Calculated properties

Calculations on WZn<sub>2</sub>MgAs<sub>4</sub> (I-42m) with HSE yield a V/N of 24 Å³ per atom.

With SevenNet-0 (machine-learned potential), we obtain for thortveitite-type scandium pyrogermanate a V/N of 13 Å³ per atom.

With MACE-MPA-0+D3(BJ) (machine-learned potential), we obtain for Ca3PBrI2 (Pm) a V/N of 37 Å³ per atom.

Calculations on PbZnNa<sub>2</sub>SeS<sub>3</sub> (Cm) with GGA-PBEsol yield a V/N of 26 Å³ per atom.